transition-state theory with Eckart tunneling on ωB97M-V//ωB97X-D3(BJ) gives the gas-phase abstraction Ru(C6H6)(chd) + Cl → Ru(cyclo[CH2CHCHCHCHCH])(C6H6) + HCl (chd: 1,3-cyclohexadiene) (remark: not checked against measurements; in ωB97M-V at 300 °C it's limited by collisions, so only an upper bound; overstated, as the saddle lies below the reactants) a log10 P_rxn (per collision, T = 100 °C, high-pressure limit) of 0.0, a log10 P_rxn (per collision, T = 200 °C, high-pressure limit) of 0.0, a log10 P_rxn (per collision, T = 300 °C, high-pressure limit) of 0.0 and a log10 P_rxn (per collision, T = 400 °C, high-pressure limit) of 0.0.
r2SCAN+rVV10 gives magnesium- and vanadium-codoped wurtzite AlN, with 25% and 12.5% of cation sites occupied, respectively (stress-free, one quasi-random Al30Mg12V6N48 cell) (remark: not checked against measurements) a cell length a of 3.179 Å and a lattice constant c of 5.022 Å.
r2SCAN+rVV10 predicts that pseudomorphic Fe on Au(110) has a biaxial misfit strain relative to fcc (110) at equal atomic volume (tensile positive) of 14.0 %.
r2SCAN meta-GGA gives interstitial Sn (Sn(i)) diffusion in 3C-SiC in F-43m, No. 216 (path: the lowest for long-range travel, charge +4) (remark: a rival form or path lies close; not checked against measurements) a migration energy Em at ΔV/V0 = -1.5% (hydrostatic) of 4.913 eV, a migration energy Em at ΔV/V0 = +1.5% (hydrostatic) of 4.813 eV, an Em at +2% biaxial (001) in-plane strain, most favourable orientation of 4.493 eV, a minimum hopping barrier among orientations at ε = -1% under uniaxial stress σ ∥ [110] of 4.787 eV and a minimum hopping barrier among orientations at ε = +1% under uniaxial stress σ ∥ [110] of 4.679 eV.
HSE06 on r2SCAN+rVV10 geometries predicts that layered hexagonal (held flat) Al0.75Sc0.25N with Ga on 16.7% of the cation sites (clamped to the wurtzite phase's (0001) plane at +3% biaxial strain, one quasi-random Al28Sc12Ga8N48 cell) (remark: this method missed its lab check) has a computed electronic band gap (counting any defect levels) of 3.0 eV.
r2SCAN meta-GGA gives charge-compensated Cd-doped tetragonal Hf0.5Zr0.5O2 (P42/nmc) with Cd on 9.38% of cation sites and vacancies on 4.69% of O sites (stress-free, one quasi-random Zr15Hf14Cd3O61 cell) (remark: the same calculation in r2SCAN+rVV10 missed its lab check; the polar phase is strongly distorted; a more distorted form of the stress-free polar phase is lower; the tetragonal cell is distorted, and is tetragonal only on average) an energy above the polar orthorhombic phase (Pca2_1) of -44.8 meV per formula unit.
r2SCAN meta-GGA predicts that Si substituting for Ni at the coincidence interface of Pnma NiSi(010) with Ta-terminated WC-type TaN(0001) (one antisite atom per 1.42 nm², matched at 5:19 surface cells, rotated by 7.4°, TaN strained by 3.5% and -3%) (remark: not checked against measurements; an idealized interface, with no sites tried inside the TaN; a lower, rearranged form on a fracture surface isn't counted; the host has moments that may be an artifact; the conductor would break within itself first) has a free-surface segregation energy from a substitutional site in bulk NiSi (negative if bound) (antisite atom on the TaN fracture surface) of -2.43 eV.
RPBE//rev-vdW-DF2 predicts that CH2* + O* → CH* + OH* on Cu(111) has a transition-state energy relative to the separately adsorbed reactants of 1.01 eV.
B3LYP-D4/C-PCM gives the fourth transition state in the aqueous cleavage of the Si-N bond of Si(OSiH3)(NH2)2-NHSiH3 (a cluster model of silicon oxynitride) by HF2⁻ (3 further explicit waters, etchant at 1 mol/L, associative path; at this point: Si-N breaks) a silicon–nitrogen separation along the bond to the leaving group of 2.489 Å and an abs(ν_imag) of 148 cm-1.
r2SCAN+rVV10 gives the reaction SiF4(g) → SiF3* + F* (dissociative adsorption) at the two atoms of one dimer (bare Si and bare Si) on otherwise H-covered Si(001)-2×1 (2.36 nm² cell) a ΔZPE‡ relative to the adsorbed pre-reaction complex of -0.02 eV, a ΔE_ZPE of the TS, referenced to infinitely separated reactants of 0.00 eV, a ΔZPE of adsorption prior to reaction of 0.02 eV and a zero-point correction to the reaction energy (from the separated reactants to the product) of 0.02 eV.
PBE0-D3(BJ)/SMD//B3LYP-D4 predicts that the aqueous cleavage of the Ge-Si bond of Ge(SiH3)(OH)2-SiH3 (a cluster model of SiGe) by two HF (3 further explicit waters, etchant at 1 mol/L, its parts already together, direct path with no adduct) (remark: this method missed its lab check; in ωB97M-V/SMD it lies below a neighboring minimum, so is no barrier from that side) has a G_rel of the 2nd TS (2 H transfers, T = 25 °C, zero at isolated reactants) of 136.5 kJ/mol.
PBE0-D3(BJ)//ωB97X-D3(BJ) gives gaseous RuMe (name: methylruthenium) (remark: not checked against measurements) a vertical ionisation energy (VIE) of 7.50 eV, a VEA of 0.63 eV, an EA_adiab of 0.64 eV and a vertical electron detachment energy of the anion of 0.63 eV.
HSE06 on r2SCAN geometries predicts that an O atom (bonded to 1 In, 1 Ga and 2 Zn; 2.91 Å from the defect) at interstitial H (charge +1; as a hydroxyl; nearest metals In at 2.6 Å, In at 2.6 Å, Zn at 2.8 Å, In at 2.8 Å and Zn at 3.0 Å) in a-InGaZnO4 at a low density of 4.75 g/cm³ (remark: such values missed their lab check; a learned potential made the glass; the sign means little, as η is near 1) has a ¹⁷O quadrupolar coupling constant C_Q of 2.00 MHz.
ωB97M-V//ωB97X-D3(BJ) predicts that gaseous HfH2F (name: fluorodihydridohafnium) (remark: a structure keeps a stray imaginary mode) has a Hf 5d component of the MO emptied upon vertical ionization of 66 %, a Hf 6s component of the MO emptied upon vertical ionization of 27 %, a fraction of the vertically ionized orbital outside the occupied free-atom shells of 8 % and a r.m.s. radius of the orbital that loses an electron on vertical ionisation of 1.5 Å.
transition-state theory on HSE06-D3(BJ)//r2SCAN+rVV10 gives the reaction O-H* + Ru(tmm)(CO)3 → O-Ru(CO)3(tmm·H)* (Ru(tmm)(CO)3 = tricarbonyl(trimethylenemethane)ruthenium) at a full inhibitor layer of butylphosphonic acid (bound by BuPO3H2 + OH* → PC4H10O3* + H2O; 3.3 per nm²), less one molecule per cell, on a-HfO2 with an OH site density of 6.7 sites/nm² (1.19 nm² cell, gas at 10 Pa) (remark: not checked against measurements; from a constrained structure, not a true saddle; one patch of a glass that a learned potential made; the true top may be higher; with estimated vibrations) an activation energy for reaction out of the adsorbed state from the Arrhenius equation at 250 °C of 1.26 eV, a log10 of the rate constant from the adsorbed state in s⁻¹ at 250 °C of -0.3 and a lg(rf / s⁻¹) per site, reverse reaction excluded, T = 250 °C of -5.4.
r2SCAN meta-GGA predicts that zb-Al0.67Sc0.33N with 6.25% of the cations replaced by Ca and 2.08% of the N sites left vacant for charge compensation (stress-free, one quasi-random Al29Sc16Ca3N47 cell) (remark: not checked against measurements) has a cell length a of 4.595 Å.